Computed values

Within DFT-r2SCAN, cubic Cu₄ZnSn in F-43m, cubic is found to have a V/N of 13.8 Å³ per atom.
Within DFT-HSE06, orthorhombic Sc₄NS₃ in Cmmm, orthorhombic is found to have a V/N of 16.0 Å³ per atom.
Fe2Pd3Cu in P4/mmm (on the lattice of Fe2Pd3Au) was studied in DFT-HSE06, where its net magnetic moment μ equals 1.28 μ_B/atom.
Within DD-RSH-CAM, rhombohedral ordered Cd₀.₇₅Zn₀.₂₅Se in R3m, rhombohedral (cell parameters taken from Cd₃ZnS₄) is found to have a theoretical minimum direct band gap of 2.457 eV.
monoclinic CaAlSnGe₂ in Cm, monoclinic was studied in DFT-r2SCAN, where its ρ equals 4.566 g/cm3, its ⟨dNN⟩ equals 2.745 angstrom, its average distance from Al to its 4 nearest neighbors equals 2.689 angstrom and its average distance from Sn to its 4 nearest neighbors equals 2.689 angstrom.
tetragonal BeZn₃Se₄ in I-42m, tetragonal was studied in DFT-HSE06, where its V/N equals 21.5 Å³ per atom.
Within DFT-HSE06, rhombohedral ordered Al₀.₂₅Ga₀.₇₅Sb₀.₇₅P₀.₂₅ in R3m, rhombohedral is found to have an enthalpy of formation of -0.28 eV atom⁻¹.
Within rigid-ion Morse (force field), orthorhombic TiGeSi₂O₈ in Immm, orthorhombic (+1.6% equibiaxial strain in (001)) is found to have an energy difference ΔE with respect to the unstrained lattice of 9.437 meV/atom and a ⟨σ∥⟩ (tension positive) of 10.06 GPa.
Within OFR2, orthorhombic Ta₂Mo₂CN₃ in Pmm2, orthorhombic is found to have a theoretical band-gap energy of 0.00 eV.
cubic ReO₃ (+1.5% uniaxial strain parallel to [111]) was studied in MS-B86bl, where its average DOS within approximately ±0.2 eV of the Fermi level equals 0.226 states/eV per atom, its average Fermi velocity equals 8.574 10⁵ m/s, its energy difference ΔE with respect to the unstrained lattice equals 1.784 meV/atom and its stress along the uniaxial loading direction (positive for tension) equals 2.977 GPa.
Within PBEsol+DMFT, tetragonal RhLi₂Ga in P4/mmm, tetragonal is found to have a maximum dynamically screened moment of a d shell in the paramagnetic state of 0.051 μB, an instantaneous d-shell moment (maximum over sites) of 1.081 μB and a quasiparticle mass enhancement 1/Z of 1.068.
orthorhombic Y₂GeO₅ in Cmc2₁, orthorhombic was studied in DFT-PBEsol (remark: without LO-TO splitting), where its highest-frequency Γ mode without LO–TO splitting equals 813 cm-1.
trigonal Mn₂AlPd₉ in P-3m1, trigonal was studied in DFT-r2SCAN, where its net magnetic moment μ equals 0.80 μ_B/atom.
tetragonal ordered HfIn₀.₅Ga₀.₅ in P4/mmm, tetragonal was studied in DFT-PBEsol, where its lowest q = 0 optical phonon frequency ν_opt (minus sign if imaginary) equals 79.79 cm-1.
Within DFT-HSE06, trigonal YSc₃In₂N₆ in P3m1, trigonal (+1.5% equibiaxial strain in (10-10)) is found to have a lowest q = 0 optical phonon frequency ν_opt (minus sign if imaginary) of 71.44 cm-1.
tetragonal BaAuGe₃ in I4mm, tetragonal (cell parameters taken from BaIrGe₃) was studied in DFT-PBEsol, where its ρ × λ parallel to the c axis equals 65.12 10⁻¹⁶ Ω m².
ScTi in P-3m1 (4 + 4 superlattice) was studied in DFT-HSE06, where its theoretical band-gap energy equals 0.00 eV.
Within PET-MAD-S 1.6 (machine-learned potential), SrTe in P63/mmc (-1.2% uniaxial strain along [11-20]) is found to have a V/N of 37.7 Å³ per atom.
Within DFT-r2SCAN, tetragonal W₂SeO₅ in I4/mmm, tetragonal is found to have an average DOS within approximately ±0.4 eV of the Fermi level of 0.389 states/eV per atom and a maximum phonon frequency at Γ (simulation cell) of 890.5 cm-1.
Within DFT-r2SCAN, orthorhombic CaIrAg in Imma, orthorhombic is found to have an enthalpy of formation of -0.28 eV atom⁻¹.
Within rigid-ion Morse (force field), Sr3GeO5 in P-43m (at 10 GPa) is found to have a V/N of 15.6 Å³ per atom.
Within DFT-r2SCAN, CdSbP in C2 is found to have a me* of 0.23 m_e.
tetragonal Pd₂PtSn in P4/mmm, tetragonal (-1.5% equibiaxial strain in (001)) was studied in DFT-r2SCAN, where its length of lattice vector a equals 3.931 angstrom, its c-axis length equals 4.113 angstrom, its ρ equals 13.76 g/cm3, its ⟨dNN⟩ equals 2.780 angstrom, its shortest bond length from Pd to its first coordination sphere equals 2.780 angstrom and its longest Pd bond length in the first coordination shell equals 2.845 angstrom.
trigonal Hf₂TiS₄Se₂ in P3m1, trigonal was studied in rVV10 (remark: without LO-TO splitting), where its highest-frequency Γ mode without LO–TO splitting equals 318 cm-1.